r²SCAN+rVV10 run on non-crystalline SiO₂ with 4.1 surface OH groups per square nanometer, reaction Mo(MeCp)(CO)2(NO) → Mo(MeCp)(CO)(NO)* + CO (Mo(MeCp)(CO)2(NO) = dicarbonyl(methylcyclopentadienyl)(nitrosyl)molybdenum), 1.45 nm² supercell (remark: not checked against measurements; one patch of a glass that a learned potential made; the slab has a lower form) finished: reaction energy from the separated reactants to the adsorbed products = 0.56 eV, ΔE, separated reactants → separated products = 0.70 eV, E_des of the gaseous product = 0.15 eV
r²SCAN+rVV10 run on one Cl2 molecule on free-standing monolayer h-BN with a ten-atom hole (two fused rings) whose 8 rim atoms each carry one H, the relaxed defect's two sides differ, and one is called the upper (remark: r2SCAN+rVV10 missed its lab check on the few such cases measured; the molecule can also react with the sheet) finished: permeation TS energy (gas-phase reference) = 0.148 eV, adsorption energy (in its physisorption well on the upper side, negative if bound) = -0.293 eV, energy change from the free gas to the well inside the opening = 0.004 eV, barrier to pass through the sheet from its physisorption well on the upper side = 0.44 eV, energy barrier from the in-pore well to the highest point of the permeation path = 0.145 eV
r²SCAN+rVV10 run on Si(100)-(2×1) with one Cl on each dimer atom and adsorbed CH₂, adsorbed without dissociation, 0.85/nm² (remark: distant slab atoms move, so it may depend on the cell's size; at best metastable, as a reacted form is lower in r2SCAN+rVV10) finished: deformation energy of the substrate = 2.21 eV, E(adsorbate in adsorbed geometry) − E(relaxed free adsorbate) = 0.22 eV, interaction energy between the distorted adsorbate and distorted surface = -4.09 eV, nonlocal vdW term of the adsorption energy = -0.19 eV, change in zero-point energy upon adsorption = 0.26 eV, highest normal-mode wavenumber of the adsorbate in the harmonic approximation = 3159 1/cm
DFT-HSE06 run on monoclinic HfO₂ in P2₁/c, Liᵢ, charge 0, spin 1/2, about C1 symmetry, nucleus: Hf with 7 O at 2.07 to 2.25 Å, 3.22 Å from the atom with the most spin (remark: hardly checked against measurements for such a metal; this charge is never the stable one; the orbital term is left out, and may be large; the isotropic part lacks core polarization) finished: isotropic hyperfine coupling constant of ¹⁷⁷Hf = -17.8 MHz, ¹⁷⁷Hf dipolar HFC A_dip (A∥ = A_iso + 2A_dip) = 5.64 MHz
TASK on r²SCAN geometries run on 3C-SiC (F-43m) with In on 1.56% of the C sites (7.6×10²⁰ cm⁻³), periodic array of neutral dopants, at the undoped r2SCAN lattice, no spin-orbit coupling (remark: not checked against measurements) finished: doping-induced shift of the lowest level of the split conduction band edge (minority spin) = -0.176 eV, minority-spin spectral weight of the lowest CBM sublevel = 31 %, energy shift on doping of the second-lowest component of the split conduction band minimum in the minority-spin channel = 0.090 eV, minority-spin spectral weight carried by the second-lowest level arising from the splitting of the conduction band minimum (CBM) = 65 %
ωB97M-V/SMD//B3LYP-D4 run on the aqueous cleavage of the Si-N bond of Si(NH2)2(OH)-N(SiH3)2 (a cluster model of silicon nitride) by HF, 3 further explicit waters, etchant at 1 mol/L, associative path (remark: this method missed its lab check; the change with temperature is unreliable; probably overstates the barrier, as another protonated group would leave first; another path, with a much lower barrier, may be taken instead; ωB97M-V's Si-N barriers are far below those from measured etch rates) finished: ΔG‡ at 80 °C (maximum rise in G from the reactants or any prior minimum) = 75.7 kJ/mol, lg(k/s⁻¹) per bond from Eyring theory at 80 °C and c(etchant) = 1 mol/L = 1.7
PBEsol + Boltzmann transport with a constant mean free path run on PbTaS₂ in P6₃/mmc, r2SCAN-optimized geometry (remark: the same calculation in r2SCAN missed its lab check; may not be converged; so anisotropic that a polycrystal's value can lie far from the mean) finished: 1/(e·abs(mean R_H)) at 295 K = 0.715 ×10²² cm⁻³, Hall mobility μ_H at 295 K per nanometer of mean free path = 4.17 cm²/(V s)
HSE06 on r²SCAN geometries run on a-Ga₂O₃, interstitial H (charge 0; as a hydroxyl; nearest metals Ga at 2.2 Å, Ga at 2.6 Å, Ga at 2.7 Å, Ga at 2.7 Å and Ga at 2.7 Å) (remark: not checked against measurements; a learned potential made the glass; this form is never the stable one in HSE06) finished: RMS field spread σ_B of the whole In, Ga and H EPR hyperfine pattern about its center of gravity = 132.9 mT, rms EPR linewidth ΔB_rms (whole pattern, In, Ga and H hyperfine structure, top-contributing nucleus left out) = 3.8 mT, spin delocalization (participation ratio, fraction of the ~180-atom cell) = 0.018